Calculated properties

Nd₂Zr₃O₈Cl₂ (Pbcn) was studied in HSE06 hybrid DFT (remark: 4f levels left out), where its calculated energy band gap equals 5.79 eV.